formula	space group	functional	total magnetic moment per atom [μB per atom]
Ti2FeCoPt2Al2	P-4m2	r²SCAN	0.03
tetragonal HfFePd$_{6}$	P4/mmm	r²SCAN	0.56
orthorhombic Cs$_{2}$CrBr$_{2}$Cl$_{4}$	Fmmm	r²SCAN+U+rVV10	0.22
hexagonal gadolinium oxycarbodiimide	P6$_{3}$/mmc	r²SCAN	0.00
trigonal Sr$_{3}$MnNb$_{2}$O$_{9}$	P-3m1	r²SCAN+U	0.00
orthorhombic CeYbS$_{3}$	Cmcm	r²SCAN	0.00
Ba6Sr	R-3m	r²SCAN	0.00
monoclinic AgNpI$_{6}$	C2/m	r²SCAN+rVV10	0.00
orthorhombic La$_{3}$CBi	Cmmm	r²SCAN+rVV10	0.09
Cu3F8	P21/c	r²SCAN	0.27
rhombohedral Na$_{4}$Ce$_{3}$ThS$_{8}$	R-3m	r²SCAN	0.24
cubic La$_{3}$BiO	Pm-3m	r²SCAN+rVV10	0.00
cubic PuPt$_{4}$Au	F-43m	r²SCAN	0.72
rhombohedral Ra$_{4}$YbMn$_{3}$O$_{12}$	R-3m	r²SCAN+U	0.05
orthorhombic CoRhSb$_{2}$	Pnnm	r²SCAN	0.00
Na3PdIn2O6	C2/m	r²SCAN	0.00
triclinic VTeSe$_{4}$	P-1	r²SCAN+rVV10	0.00
monoclinic K$_{2}$LaPuS$_{4}$	P2/m	r²SCAN+rVV10	0.62
cubic TiTaVIr	F-43m	r²SCAN	0.23
orthorhombic CaMnHf$_{2}$N$_{4}$	Cmcm	r²SCAN	0.00
monoclinic NiFe$_{2}$(PO$_{4}$)$_{2}$	P2$_{1}$	r²SCAN+U	0.00
orthorhombic Mg$_{3}$MnPt$_{4}$	Pmma	r²SCAN	0.00
monoclinic CeNiNpS$_{4}$	P2$_{1}$/m	r²SCAN	0.00
FePO4	P21/c	r²SCAN+U	0.00